Calculated properties

crystal & system & functional & remark & result \\
\hline
gas-phase dissociative electron attachment e⁻ + TaF5(PMe3) → TaF4(PMe3) + F⁻ & - & ωB97M-V//ωB97X-D3(BJ) & not checked against measurements & thermochemical threshold energy at 0 K 2.87 eV \\
the reaction CHC* → CH* + C* on Si-terminated ZrSi2(021) (axes c < a < b) & - & optB88-vdW//rev-vdW-DF2 & not checked against measurements & reaction energy (each species adsorbed separately) -0.69 eV \\
low-density non-crystalline InGaZnO$_4$ (mass density 4.75 g/cm³) & O atom (bonded to 1 Ga and 2 Zn at 1.83 to 1.99 Å), pristine structure from quench run 8 & r²SCAN & such values missed their lab check; a learned potential made the glass; the sign means little, as η is near 1 & quadrupole coupling C_Q of ¹⁷O 5.00 MHz; field-gradient asymmetry η 0.96 \\
diamond (carbon) & Al-B pair ($\mathrm{Al_{C}}$–$\mathrm{B_{C}}$), ground-state configuration in each charge state & HSE & - & change in formation energy at a hydrostatic volume change of -1.5% (charge +1, Fermi level at the valence band top) 459 meV; change in formation energy at a hydrostatic volume change of +1.5% (charge +1, Fermi level at the valence band top) -454 meV; change in formation energy at -2% biaxial strain in the (001) plane in the most favourable orientation (charge +1, Fermi level at the valence band top) 1049 meV \\